rev-vdW-DF2 predicts that HBr adsorbed on bare Pd(111) (coverage 0.95 per nm², reacted: split into Br (on Pd) and H (on Pd), 1 Br-H bond opened) has a shortest Br(adsorbate)-Pd(surface) bond length of 2.56 angstrom.